We ran DFT-LDA on a (100)-oriented ZnO surface (P4_2/mnm) (d_slab = 8.3 Å) and found that its surface energy is 0.82 J/m2.
When a neutral O vacancy (site 3 of 4) in LuScSi2O7 (C2) (33-atom cell) is calculated with HSE06+D3(BJ), the calculated widest gap near the Fermi level is 5.382 eV and the calculated gap between filled and empty levels is 5.382 eV.
When a (001)-oriented InCuNa2P2 surface (P-4m2) (d_slab = 14.2 Å) is calculated with DFT-LDA, the work function is 2.52 eV.
When a neutral Li vacancy defect (next to 4 Li and 4 Sb) in cubic Li3Sb (32-site supercell) is calculated with DFT-LDA (remark: doubtful), the net spin moment of the cell is 0.000 μB and the largest spin moment on one atom is 0.000 μB.
We ran revPBE+D3 on CdZn3Se2S2 (Pm) and found that its hole mass (harmonic mean over directions) is 0.350 m_e.
We ran GGA-PBE on InScS3 (Cm) and found that its volume is 22.4 Å³/atom.
We ran DFT-LDA on a (010)-oriented YGdGe2 surface (Amm2) (d_slab = 4.3 Å) (remark: doubtful) and found that its density of states within about 0.2 eV of the Fermi level is 0.744 states/eV per atom and its spin polarisation near the Fermi level is -10.48 %.
We ran CHGNet 0.3.0 (machine-learned potential) on GaInAl2P4 (P-42m) and found that its volume is 21.9 Å³/atom.
When a (110)-oriented Au5Li2 surface (C2/m) (d_slab = 8.0 Å) is calculated with GGA-PBEsol, the surface energy is 1.19 J/m2.
When a (001)-cut slab of ScSe (ca. 8 Å thick) is calculated with LDA+SOC, the density of states within about 0.2 eV of the Fermi level is 0.547 states/eV per atom.
When I incorporated on the Se sublattice in ZnHgSSe (Pmm2) (sublattice concentration 1/8) is calculated with WC (remark: doubtful: it includes the strain energy of another functional's geometry), the substitution energy is 0.57 eV.
We ran GGA-PBE on a (110)-oriented NbGaO4 surface (C2/m) (d_slab = 7.2 Å) and found that its electron affinity is 3.89 eV.
We ran GGA-PBE on Ta4ZrC5 (C2/m) and found that its density of states within about 0.2 eV of the Fermi level is 0.279 states/eV per atom.
When a (10-10)-cut slab of ZnTe (≈7 Å thick, Te → S substitution at the outermost Te sites) is calculated with GGA-PBEsol, the electron affinity is 4.06 eV.
We ran GGA-PBE on a (11-20)-oriented ordered PbS0.5Se0.5 surface (R-3m) (d_slab = 4.3 Å) and found that its ionization energy is 4.82 eV.
We ran GGA-PBEsol on a neutral Zn vacancy defect (site 2 of 4) in ordered Mg0.2Zn0.8O (R3m) (30-site supercell) and found that its mean outward shift of the defect site's first shell of neighbours is 0.222 Å and its largest shift of a host atom is 0.247 Å.